Calculated properties

crystal, symmetry, system, functional, remark, result
Mn2Fe3Pt2Ni3, "P4/mmm, No. 123", -, DFT-PBEsol, not the ground state, density of states within about 0.2 eV of the Fermi level 0.866 states/eV per atom; spin polarisation near the Fermi level -35.76 %; largest spin moment on one atom 3.331 μB
Sr3LaAg4, "R-3m, No. 166", -, DFT-PBEsol, -, density of states within about 0.2 eV of the Fermi level 0.758 states/eV per atom
Ti2CrRh, "P4/mmm, No. 123", -, LDA (VWN), -, density of states within about 0.2 eV of the Fermi level 0.782 states/eV per atom; mean Fermi velocity 3.127 10⁵ m/s
NbAu2Co, "P4/mmm, No. 123", -, DFT-HSE06, doubtful: the cell isn't fully relaxed, density of states within about 0.2 eV of the Fermi level 0.601 states/eV per atom; spin polarisation near the Fermi level 15.63 %; shear modulus (Hill average) 51.44 GPa; Young's modulus (Hill average) 138.8 GPa; elastic constant C11 190.0 GPa; elastic constant C12 136.0 GPa
NbSn2SSe5, "P3m1, No. 156", -, SCAN+rVV10, -, density of states within about 0.2 eV of the Fermi level 0.279 states/eV per atom
ScCr2Ge2, "I4/mmm, No. 139", -, SOGGA, -, density of states within about 0.2 eV of the Fermi level 0.502 states/eV per atom; largest spin moment on one atom 1.940 μB
Ga2Al2N3P, R3m, -1% biaxial strain in the (0001) plane, DFT (LDA), -, density of states within about 0.2 eV of the Fermi level 0.108 states/eV per atom
Pd2CoSn4, "C2/m, No. 12", (001) plane strained biaxially by +3%, DFT-PBEsol, -, "density of states within about 0.2 eV of the Fermi level 0.455 states/eV per atom; energy relative to the unstrained cell 10.28 meV/atom; mean in-plane stress, positive in tension 2.915 GPa"
Zr4N3, "Cmmm, No. 65", keeping the Ti4N3 lattice, DFT-r2SCAN, -, density of states within about 0.2 eV of the Fermi level 0.374 states/eV per atom
Ti5Mo4, "P-3m1, No. 164", (10-10) plane strained biaxially by -1.2%, DFT-r2SCAN, -, "density of states within about 0.2 eV of the Fermi level 1.073 states/eV per atom; energy relative to the unstrained cell 3.489 meV/atom; mean in-plane stress, positive in tension -2.936 GPa"
Ta4Zr, "I4/m, No. 87", -, WC, -, density of states within about 0.2 eV of the Fermi level 1.429 states/eV per atom
VRh, P4/mmm, "+2% uniaxial strain along [100], other dimensions held", DFT-r2SCAN, -, "density of states within about 0.2 eV of the Fermi level 1.078 states/eV per atom; mean Fermi velocity 4.369 10⁵ m/s; energy relative to the unstrained cell 6.947 meV/atom; uniaxial stress, positive in tension 8.024 GPa"
Ni2Se3, "R-3m, No. 166", -, r2SCAN+rVV10, -, density of states within about 0.2 eV of the Fermi level 0.421 states/eV per atom
Ti2GaSi, "P63/mmc, No. 194", -, MS-PBEl, -, density of states within about 0.2 eV of the Fermi level 0.566 states/eV per atom
Ba2Au2Sn, C2/c, -, DFT-r2SCAN, -, density of states within about 0.2 eV of the Fermi level 0.250 states/eV per atom
ReRu2Sb, Fm-3m, on the lattice of MnRu2Sb, DFT-PBEsol, -, density of states within about 0.2 eV of the Fermi level 1.472 states/eV per atom; mean Fermi velocity 2.551 10⁵ m/s; spin polarisation near the Fermi level 33.69 %; elastic constant C11 81.05 GPa; elastic constant C12 421.2 GPa; elastic constant C44 95.08 GPa
FeB-type ZrGe, -, (001) plane strained biaxially by -2.25%, DFT-r2SCAN, -, "density of states within about 0.2 eV of the Fermi level 0.203 states/eV per atom; energy relative to the unstrained cell 17.25 meV/atom; mean in-plane stress, positive in tension -6.808 GPa"
Ag7Ni2, I4/mmm, started as Immm, DFT-PBEsol, -, density of states within about 0.2 eV of the Fermi level 0.563 states/eV per atom; largest spin moment on one atom 0.466 μB; energy relative to the I4/mmm structure -52.98 meV/atom
CrAl8, I4/mmm, -, DFT-PBEsol, -, density of states within about 0.2 eV of the Fermi level 0.532 states/eV per atom; spin polarisation near the Fermi level -1.55 %; largest spin moment on one atom 2.225 μB
MgScIr4, "F-43m, No. 216", -, optB88-vdW, -, density of states within about 0.2 eV of the Fermi level 0.915 states/eV per atom
Y6LuGaO, "F-43m, No. 216", -, DFT-HSE06, -, density of states within about 0.2 eV of the Fermi level 0.387 states/eV per atom
Mo3PtB4, "Pmmm, No. 47", [100] axis strained uniaxially by +0.5%, WC, -, density of states within about 0.2 eV of the Fermi level 0.490 states/eV per atom
Ti3MoC4, "R-3m, No. 166", -, HSE03, -, density of states within about 0.2 eV of the Fermi level 0.202 states/eV per atom
ZrNbI6, P-31m, on the lattice of ZrVI6, DFT (LDA), "doubtful: a missing or small moment may come from starting with too little spin, or none", density of states within about 0.2 eV of the Fermi level 1.315 states/eV per atom
IrCo5, "P-62m, No. 189", strained +3.6% in shear between [1-100] and [0001], vdW-DF-C09, -, density of states within about 0.2 eV of the Fermi level 1.352 states/eV per atom; spin polarisation near the Fermi level 2.29 %; largest spin moment on one atom 1.588 μB
Ta5WTi4, "P4/mmm, No. 123", at 3 GPa, r2SCAN+rVV10, -, density of states within about 0.2 eV of the Fermi level 1.664 states/eV per atom
TiCrAs2, "Pmc21, No. 26", -, r2SCAN+SOC, -, "density of states within about 0.2 eV of the Fermi level 0.590 states/eV per atom; largest spin moment on one atom 2.974 μB; largest orbital moment on one atom, in size 0.010 μB"
Hf4MnRh3, "P4/mmm, No. 123", [110] axis strained uniaxially by +2.4%, DFT-PBEsol, -, "density of states within about 0.2 eV of the Fermi level 0.630 states/eV per atom; energy relative to the unstrained cell 3.020 meV/atom; uniaxial stress, positive in tension 2.698 GPa"
RhAg3Cu4, "P2/m, No. 10", -, SCAN+rVV10, -, density of states within about 0.2 eV of the Fermi level 0.449 states/eV per atom
HfMo3N2, "P4mm, No. 99", -, optB86b-vdW, -, density of states within about 0.2 eV of the Fermi level 0.498 states/eV per atom
Zr6GaP2, P-62m, +3% biaxial strain in the (0001) plane, MVS, -, density of states within about 0.2 eV of the Fermi level 0.297 states/eV per atom
Sc3Ni, "Cmcm, No. 63", -, OFR2, -, density of states within about 0.2 eV of the Fermi level 1.365 states/eV per atom